Simulation summary

Y2O3 (R-3c) | HSE06 | calculated least direct gap: 6.22 eV | density: 5.18 g/cm³ | energy above competing phases: 54 meV/atom [lab value: Y2O3 (Ia-3): band gap 5.6 eV (approximate value); Y2O3 (bcc, Ia-3): density 5.03 g/cm³]
Nb2Se9 (P-1), (1-10) surface | r²SCAN+rVV10 | surface energy: 0.2 J/m2
V2Pd (Fmmm) | r2SCAN | volume: 14 Å³/atom
V5B12 (R-3m) | r2SCAN | magnetic moment: 0.0 μB/atom
NaLi3Si4O10 (C2/m) | r²SCAN+rVV10 | bulk modulus: 55 GPa
Na3Mg2NbO6 (P6322) | r2SCAN | magnetic moment: 0.0 μB/atom
Nb4VTe4 (I4/m) | r2SCAN | formation energy: -0.5 eV/atom
NbV26N27 (P-6m2) | r2SCAN | density: 6.43 g/cm³ | energy above competing phases: 11 meV/atom | cohesive energy: 6.09 eV/atom | states at Fermi level: 0.10 per eV per atom
NaSr3GeSe3 (I-43m) | r2SCAN | magnetic moment: 0.0 μB/atom
PaOI3 (Pnma) | r²SCAN+rVV10 | calculated band gap: 1.1 eV
Ba2Ac2GeSe2S (Pmma) | r²SCAN+rVV10 | density: 6.12 g/cm³ | energy above competing phases: 46 meV/atom | cohesive energy: 5.07 eV/atom | states at Fermi level: 0.11 per eV per atom
Sr4Sb2S(100) surface (I-42d), slab: large | the study of adsorption in HSE06+D4 (starting from r²SCAN+rVV10's structures) (remark: at this coverage) | adsorption energy of H by HSE06+D4: 0.42 eV